Simulation summary

clean InP(001)-2×4 with mixed dimers, reaction In(CH3)3(g) → In(CH3)2* + CH3* (dissociative adsorption; In(CH3)2 goes to the P atom and CH3 to the In atom) at the two atoms of one dimer (bare In and bare P), 2.77 nm² cell by transition-state theory on rev-vdW-DF2//r2SCAN+rVV10 (remark: r2SCAN+rVV10 missed its lab check on barriers) -> log10 of the rate of crossing the barrier in s⁻¹ (from the gas at 1 Torr, per free site, 400 °C) 3.3, log10 of the rate of crossing the barrier in s⁻¹ (from the gas at 1 Torr, per free site, 550 °C) 2.8, log10 of the rate of crossing the barrier in s⁻¹ (from the gas at 1 Torr, per free site, 700 °C) 2.5, log10 of the rate constant of crossing the barrier in s⁻¹ (from the adsorbed state, 400 °C) 10.2, log10 of the rate constant of crossing the barrier in s⁻¹ (from the adsorbed state, 550 °C) 10.6, log10 of the rate constant of crossing the barrier in s⁻¹ (from the adsorbed state, 700 °C) 10.9
OH-terminated a-SiO2, 4.1 OH/nm², etch step (*O)2SiF2 + HF(g) → (*O)SiF3 + *OH (HF breaking the Si-O back bond), initial bond lengths at one Si site: Si–F 1.58 and 1.58 Å, Si–O 1.59 and 1.61 Å, cell area 1.45 nm² by transition-state theory on HSE06-D3(BJ)//r2SCAN+rVV10 (remark: r2SCAN+rVV10 missed its lab check on barriers; one patch of a glass that a learned potential made; one site of one small amorphous model; the surface is metastable, as it has a lower form) -> log10 of the rate of crossing the barrier in s⁻¹ (from the gas at 1 Torr, per free site, 25 °C) -6.7, log10 of the rate of crossing the barrier in s⁻¹ (from the gas at 1 Torr, per free site, 250 °C) -2.8, log10 of the rate of crossing the barrier in s⁻¹ (from the gas at 1 Torr, per free site, 600 °C) -0.7, log10 of the rate constant of crossing the barrier in s⁻¹ (from the adsorbed state, 25 °C) 0.0, log10 of the rate constant of crossing the barrier in s⁻¹ (from the adsorbed state, 250 °C) 5.4
ligand-exchange intermediate for ScBr3(g) + Al(CH3)2Cl(g) → ScBr2Cl(g) + Al(CH3)2Br(g), singlet, both breaking and forming bonds present by PBE0-D3(BJ)//ωB97X-D3(BJ) (remark: not checked against measurements) -> enthalpy at 298 K relative to the separated reactants -166.4 kJ/mol
ZB GaAs, vacancy–H complex (V_Ga–H_i), net charge -2 e by r2SCAN meta-GGA (remark: such values missed their lab check, which had only other elements; one k-point can split like atoms by about 0.3 eV) -> initial-state Ga 2p binding-energy shift from the perfect crystal (mean over 3 atoms 3.6 Å from the defect's centre) -0.36 eV, initial-state Ga 2p binding-energy shift from the perfect crystal (mean over 6 atoms 4.0 Å from the defect's centre) -0.60 eV, initial-state Ga 2p binding-energy shift from the perfect crystal (mean over 3 atoms 4.4 Å from the defect's centre) -0.60 eV